1. GaAu2Sb in R-3m: GGA-PBEsol elastic constant C13 90.92 GPa, elastic constant C33 95.69 GPa, elastic constant C44 37.46 GPa, ν_VRH 0.406, speed of sound (longitudinal, polycrystalline) 3.227 km s⁻¹, shear sound speed (polycrystalline) 1.286 km s⁻¹
2. RbZnInBr6 in P312: GGA-PBEsol elastic constant C13 10.23 GPa, elastic constant C33 15.06 GPa, elastic constant C44 5.61 GPa, ν_VRH 0.323, speed of sound (longitudinal, polycrystalline) 2.422 km s⁻¹, shear sound speed (polycrystalline) 1.240 km s⁻¹
3. HgAlSCl in P3m1: rVV10 elastic constant C13 6.85 GPa, elastic constant C33 28.22 GPa, elastic constant C44 4.25 GPa, ν_VRH 0.291
4. VSi4C5 in P3m1: GGA-PBEsol elastic constant C13 79.90 GPa, elastic constant C33 464.4 GPa, elastic constant C44 86.41 GPa, highest spin moment of any atom 0.309 μB, ν_VRH 0.244, speed of sound (longitudinal, polycrystalline) 10.55 km s⁻¹
5. BaLa2HfO6 in R3: GGA-PBEsol elastic constant C13 67.93 GPa, elastic constant C33 108.2 GPa, elastic constant C44 34.86 GPa, ν_VRH 0.340, speed of sound (longitudinal, polycrystalline) 4.759 km s⁻¹, shear sound speed (polycrystalline) 2.346 km s⁻¹
6. Li2MgZnN2 in R3m: GGA-PBEsol elastic constant C13 64.44 GPa, elastic constant C33 204.0 GPa, elastic constant C44 103.5 GPa, ν_VRH 0.192, speed of sound (longitudinal, polycrystalline) 7.862 km s⁻¹, shear sound speed (polycrystalline) 4.852 km s⁻¹
7. Li2InGaSe4 in I-4: GGA-PBEsol elastic constant C13 31.64 GPa, elastic constant C33 50.72 GPa, elastic constant C44 22.69 GPa, ν_VRH 0.316, speed of sound (longitudinal, polycrystalline) 3.570 km s⁻¹, shear sound speed (polycrystalline) 1.852 km s⁻¹
8. RbCuS in P63/mmc: DFT-LDA elastic constant C13 21.47 GPa, elastic constant C33 73.83 GPa, elastic constant C44 22.61 GPa, ν_VRH 0.260, speed of sound (longitudinal, polycrystalline) 4.516 km s⁻¹, shear sound speed (polycrystalline) 2.573 km s⁻¹
9. Y2TeSeH2 in P-6m2: GGA-PBEsol elastic constant C13 40.24 GPa, elastic constant C33 171.8 GPa, elastic constant C44 69.94 GPa, ν_VRH 0.191, speed of sound (longitudinal, polycrystalline) 5.237 km s⁻¹, shear sound speed (polycrystalline) 3.237 km s⁻¹
10. HgZn7S8 in P3m1: GGA-PBEsol elastic constant C13 47.36 GPa, elastic constant C33 141.6 GPa, elastic constant C44 27.08 GPa, ν_VRH 0.318, speed of sound (longitudinal, polycrystalline) 4.953 km s⁻¹, shear sound speed (polycrystalline) 2.557 km s⁻¹
11. CsCaSb in P4/nmm: GGA-PBEsol elastic constant C13 12.74 GPa, elastic constant C33 28.59 GPa, elastic constant C44 6.09 GPa, ν_VRH 0.281, speed of sound (longitudinal, polycrystalline) 2.839 km s⁻¹, shear sound speed (polycrystalline) 1.567 km s⁻¹
12. CdGa3 in P4/mmm: GGA-PBEsol elastic constant C13 57.37 GPa, elastic constant C33 63.78 GPa, elastic constant C44 10.00 GPa, ν_VRH 0.444, speed of sound (longitudinal, polycrystalline) 3.117 km s⁻¹, shear sound speed (polycrystalline) 0.991 km s⁻¹
13. LaGe2NbO8 in I-4: GGA-PBEsol elastic constant C13 130.2 GPa, elastic constant C33 230.1 GPa, elastic constant C44 37.66 GPa, ν_VRH 0.359, speed of sound (longitudinal, polycrystalline) 6.514 km s⁻¹, shear sound speed (polycrystalline) 3.058 km s⁻¹
14. MgGa2PbN4 in I-42m: GGA-PBEsol elastic constant C13 116.0 GPa, elastic constant C33 210.5 GPa, elastic constant C44 99.53 GPa, ν_VRH 0.291, speed of sound (longitudinal, polycrystalline) 5.907 km s⁻¹, shear sound speed (polycrystalline) 3.206 km s⁻¹
15. Ba2SeH2 in P-3m1: BEEF-vdW elastic constant C13 19.60 GPa, elastic constant C33 55.58 GPa, elastic constant C44 20.31 GPa, ν_VRH 0.244, speed of sound (longitudinal, polycrystalline) 3.573 km s⁻¹, shear sound speed (polycrystalline) 2.079 km s⁻¹
16. Ba2PtSi in R3m: GGA-PBEsol elastic constant C13 2.43 GPa, elastic constant C33 23.21 GPa, elastic constant C44 1.44 GPa, direction-averaged Drude plasma frequency 2.356 eV, intraband plasma frequency ω_p (E ∥ ab) 2.665 eV, unscreened plasma frequency along c 1.565 eV
17. La2NiTe in R-3m: GGA-PBEsol elastic constant C13 44.52 GPa, elastic constant C33 108.1 GPa, elastic constant C44 13.27 GPa, ν_VRH 0.363, speed of sound (longitudinal, polycrystalline) 3.492 km s⁻¹, shear sound speed (polycrystalline) 1.619 km s⁻¹
18. RbKO in P42/mmc: GGA-PBEsol elastic constant C13 10.83 GPa, elastic constant C33 66.35 GPa, elastic constant C44 3.80 GPa, ν_VRH 0.344
19. In2AsSb in R-3m: GGA-PBEsol elastic constant C13 51.55 GPa, elastic constant C33 86.48 GPa, elastic constant C44 36.73 GPa, ν_VRH 0.332, speed of sound (longitudinal, polycrystalline) 3.652 km s⁻¹, shear sound speed (polycrystalline) 1.832 km s⁻¹
20. CuAl3P2Se2 in P-4m2: GGA-PBEsol elastic constant C13 63.82 GPa, elastic constant C33 109.9 GPa, elastic constant C44 45.79 GPa, ν_VRH 0.306, speed of sound (longitudinal, polycrystalline) 5.938 km s⁻¹, shear sound speed (polycrystalline) 3.139 km s⁻¹
21. Cs5AuBr4 in I4/mmm: GGA-PBEsol elastic constant C13 3.52 GPa, elastic constant C33 28.82 GPa, elastic constant C44 2.88 GPa, ν_VRH 0.303, speed of sound (longitudinal, polycrystalline) 2.132 km s⁻¹, shear sound speed (polycrystalline) 1.133 km s⁻¹
22. Ca2ScTaO6 in R-3: GGA-PBEsol elastic constant C13 88.72 GPa, elastic constant C33 234.0 GPa, elastic constant C44 10.43 GPa, ν_VRH 0.391
23. Cs2NaTaSe4 in I-42m: GGA-PBEsol elastic constant C13 3.77 GPa, elastic constant C33 40.23 GPa, elastic constant C44 1.49 GPa, ν_VRH 0.358
24. magnesium metaphosphate (MgP2O6) in P-31m: GGA-PBEsol elastic constant C13 54.33 GPa, elastic constant C33 234.0 GPa, elastic constant C44 71.10 GPa, ν_VRH 0.233, speed of sound (longitudinal, polycrystalline) 9.270 km s⁻¹, shear sound speed (polycrystalline) 5.469 km s⁻¹